Calculated properties

orthorhombic La₃Al₃Si₂ (space group No. 63)
functional: r²SCAN
interband ε2 at 3 eV: 14
interband ε2 at 5 eV: 8.5

hexagonal Y₃IrPt₂In₃ (space group No. 189)
functional: r²SCAN
interband ε2 at 3 eV: 12
interband ε2 at 5 eV: 9.2

tetragonal HfAuIn₂ (space group No. 123)
functional: r²SCAN
interband ε2 at 0.5 eV: 21
interband ε2 at 0.75 eV: 22
interband ε2 at 1 eV: 26
interband ε2 at 1.25 eV: 19
interband ε2 at 1.5 eV: 20
interband ε2 at 2 eV: 28

monoclinic Mg₃Pd₂Sn₂ (space group No. 12)
functional: r²SCAN
interband ε2 at 3 eV: 14
interband ε2 at 5 eV: 6.4

AuZnAl (space group F-43m)
functional: r²SCAN
interband ε2 at 3 eV: 4.2
interband ε2 at 5 eV: 4.6

rhombohedral Ca₃Cu₈Ag (space group No. 160)
functional: r²SCAN
interband ε2 at 0.5 eV: 110
interband ε2 at 0.75 eV: 54
interband ε2 at 1 eV: 38
interband ε2 at 1.25 eV: 20
interband ε2 at 1.5 eV: 13
interband ε2 at 2 eV: 9.5

tetragonal ScV₂O₄ (space group No. 141)
functional: r²SCAN+U
interband ε2 at 0.5 eV: 0.07
interband ε2 at 0.75 eV: 0.03
interband ε2 at 1 eV: 0.40
interband ε2 at 1.25 eV: 0.22
interband ε2 at 1.5 eV: 0.10
interband ε2 at 2 eV: 0.05

MgPt4Zn2Ge (space group P4/mmm)
functional: r²SCAN
interband ε2 at 0.5 eV: 37
interband ε2 at 0.75 eV: 35
interband ε2 at 1 eV: 20
interband ε2 at 1.25 eV: 18
interband ε2 at 1.5 eV: 15
interband ε2 at 2 eV: 12

tetragonal Ca₃YMg₄ (space group No. 123)
functional: r²SCAN
interband ε2 at 0.5 eV: 58
interband ε2 at 0.75 eV: 24
interband ε2 at 1 eV: 15
interband ε2 at 1.25 eV: 13
interband ε2 at 1.5 eV: 11
interband ε2 at 2 eV: 9.5

tetragonal MgIr₂Ga₂ (space group No. 127)
functional: r²SCAN
interband ε2 at 3 eV: 8.9
interband ε2 at 5 eV: 8.9

orthorhombic Y₅Ni₂Al₃ (space group No. 63)
functional: r²SCAN
interband ε2 at 0.5 eV: 61
interband ε2 at 0.75 eV: 50
interband ε2 at 1 eV: 34
interband ε2 at 1.25 eV: 30
interband ε2 at 1.5 eV: 21
interband ε2 at 2 eV: 16

orthorhombic MgAg₇Zn₅ (space group No. 44)
functional: r²SCAN
interband ε2 at 3 eV: 5.8
interband ε2 at 5 eV: 3.0

monoclinic Ba₃Mg₂In₄ (space group No. 12)
functional: r²SCAN
interband ε2 at 3 eV: 11
interband ε2 at 5 eV: 4.3

Zr6CoGe2 (space group P-62m)
functional: r²SCAN
interband ε2 at 0.5 eV: 75
interband ε2 at 0.75 eV: 46
interband ε2 at 1 eV: 32
interband ε2 at 1.25 eV: 31
interband ε2 at 1.5 eV: 27
interband ε2 at 2 eV: 17

Ca6Pd5Zn (space group Immm)
functional: r²SCAN
interband ε2 at 0.5 eV: 27
interband ε2 at 0.75 eV: 40
interband ε2 at 1 eV: 56
interband ε2 at 1.25 eV: 29
interband ε2 at 1.5 eV: 17
interband ε2 at 2 eV: 7.2

orthorhombic PtAuZn (space group No. 38)
functional: r²SCAN
interband ε2 at 0.5 eV: 26
interband ε2 at 0.75 eV: 31
interband ε2 at 1 eV: 36
interband ε2 at 1.25 eV: 33
interband ε2 at 1.5 eV: 25
interband ε2 at 2 eV: 17

cubic MgNi₄Zn (space group No. 216)
functional: r²SCAN
interband ε2 at 0.5 eV: 96
interband ε2 at 0.75 eV: 34
interband ε2 at 1 eV: 34
interband ε2 at 1.25 eV: 24
interband ε2 at 1.5 eV: 21
interband ε2 at 2 eV: 18

Sc3RuGa3Si2 (space group P-62m)
functional: r²SCAN
interband ε2 at 3 eV: 20
interband ε2 at 5 eV: 11

tetragonal MgZn₂In (space group No. 123)
functional: r²SCAN
interband ε2 at 3 eV: 6.1
interband ε2 at 5 eV: 1.4

cubic Y₃AlC (space group No. 221)
functional: r²SCAN
interband ε2 at 0.5 eV: 26
interband ε2 at 0.75 eV: 19
interband ε2 at 1 eV: 16
interband ε2 at 1.25 eV: 15
interband ε2 at 1.5 eV: 13
interband ε2 at 2 eV: 15

tetragonal SrNb₇O₉ (space group No. 123)
functional: r²SCAN
interband ε2 at 3 eV: 10
interband ε2 at 5 eV: 6.1

rhombohedral Sr₂ScTeO₆ (space group No. 148)
functional: r²SCAN
interband ε2 at 0.5 eV: 0.00
interband ε2 at 0.75 eV: 0.00
interband ε2 at 1 eV: 0.00
interband ε2 at 1.25 eV: 0.00
interband ε2 at 1.5 eV: 0.00
interband ε2 at 2 eV: 0.00

orthorhombic TaNbP (space group No. 62)
functional: r²SCAN
interband ε2 at 3 eV: 16
interband ε2 at 5 eV: 11

rhombohedral Ca₂Mg₃In (space group No. 166)
functional: r²SCAN
interband ε2 at 3 eV: 6.6
interband ε2 at 5 eV: 3.2

orthorhombic Dy₃Pt₂Ga₉ (space group No. 71)
functional: r²SCAN
interband ε2 at 3 eV: 18
interband ε2 at 5 eV: 9.3

Ti3Ir5 (space group Cmmm)
functional: r²SCAN
interband ε2 at 3 eV: 31
interband ε2 at 5 eV: 12

orthorhombic Sc₃ZnN (space group No. 74)
functional: r²SCAN
interband ε2 at 0.5 eV: 25
interband ε2 at 0.75 eV: 20
interband ε2 at 1 eV: 21
interband ε2 at 1.25 eV: 20
interband ε2 at 1.5 eV: 20
interband ε2 at 2 eV: 16

monoclinic V₂Rh₆Pt (space group No. 12)
functional: r²SCAN
interband ε2 at 0.5 eV: 197
interband ε2 at 0.75 eV: 121
interband ε2 at 1 eV: 81
interband ε2 at 1.25 eV: 76
interband ε2 at 1.5 eV: 69
interband ε2 at 2 eV: 51

hexagonal BaPtCu (space group No. 187)
functional: r²SCAN
interband ε2 at 3 eV: 12
interband ε2 at 5 eV: 5.8

cubic CaScAgAu (space group No. 216)
functional: r²SCAN
interband ε2 at 3 eV: 4.2
interband ε2 at 5 eV: 6.9

tetragonal Ca₆PdAg (space group No. 139)
functional: r²SCAN
interband ε2 at 3 eV: 2.9
interband ε2 at 5 eV: 2.9

tetragonal Y₂IrCuC (space group No. 123)
functional: r²SCAN
interband ε2 at 0.5 eV: 26
interband ε2 at 0.75 eV: 37
interband ε2 at 1 eV: 24
interband ε2 at 1.25 eV: 14
interband ε2 at 1.5 eV: 14
interband ε2 at 2 eV: 12